{"compound": "YCe2Cs3Se6", "space_group": "C2/m", "method": "r²SCAN+rVV10", "formation energy from the elements [eV atom⁻¹]": -2.03}
{"compound": "In2Mg2SrBa", "space_group": "P-3m1", "method": "r2SCAN", "formation energy from the elements [eV atom⁻¹]": -0.40}
{"compound": "Y3AgIn3", "space_group": "C2/m", "method": "r2SCAN", "formation energy from the elements [eV atom⁻¹]": -0.56}
{"compound": "Y2GaAs", "space_group": "Cmcm", "method": "r2SCAN", "formation energy from the elements [eV atom⁻¹]": -1.27}